r2SCAN+rVV10 run on BeGeSb2 (I-42d) finished: thermal pressure at 300 K (a) = 1.1 MPa/K, thermal pressure at 300 K (b) = 1.1 MPa/K, thermal pressure at 300 K (c) = 1.1 MPa/K
r2SCAN+U run on manganese(III) arsenate (MnAsO4) (P2_1/c, #14), evaluated at temperature T = 300 K finished: median free path (heat carriers) = 12 nm, median speed (heat carriers) = 2.6 km/s, median lifetime (heat carriers) = 4.3 ps
HSE06 + spin-orbit coupling run on Cl4Cs2I2Pd (I4/mmm, #139), positive charge carriers (holes) finished: Seebeck coefficient at 600 K (doping 1e+18 per cm³) = 695 μV/K, Seebeck coefficient at 600 K (doping 1e+19 per cm³) = 498 μV/K, Seebeck coefficient at 600 K (doping 1e+20 per cm³) = 307 μV/K, Seebeck coefficient at 600 K (doping 1e+21 per cm³) = 144 μV/K
r2SCAN+U run on CoLaO6Te (P312, #149) finished: rms displacement along one axis at 0 K (La) = 0.034 Å, rms displacement along one axis at 0 K (Co) = 0.034 Å, rms displacement along one axis at 0 K (Te) = 0.028 Å, rms displacement along one axis at 0 K (O) = 0.055 Å
r2SCAN run on CuO8V3 (P-1, #2) finished: rms displacement at 298 K (Cu, a) = 0.081 Å, rms displacement at 298 K (Cu, b) = 0.103 Å, rms displacement at 298 K (Cu, c) = 0.094 Å, rms displacement at 298 K (V, a) = 0.074 Å, rms displacement at 298 K (V, b) = 0.074 Å, rms displacement at 298 K (V, c) = 0.090 Å
r2SCAN run on perovskite-type BRh3Sc finished: resistivity rise at 300 K = 0.37 % per K, resistivity at 77 K = 4.5 μΩ cm, resistivity of 8nm wire along best of three axes at 300 K = 45 μΩ cm, current weighted mean free path at 300 K = 5.0 nm, Drude lifetime at 300 K = 13 fs, electronic thermal conductivity by Wiedemann Franz at 300 K = 26 W/(m K)
r2SCAN run on Ca2GaNi (R3m, #160) finished: superconducting gap = 0.15 meV, gap spread = 140 %, London penetration depth = 55 nm, coherence length = 440 nm, Sommerfeld coefficient with phonon enhancement = 12 mJ/(K² mol of formula units), states of both spins at Fermi level = 0.82 per eV per atom
r2SCAN run on N7NaP4 (C2/c, #15) finished: rms displacement along one axis at 298 K (Na) = 0.113 Å, rms displacement along one axis at 298 K (P) = 0.054 Å, rms displacement along one axis at 298 K (N) = 0.071 Å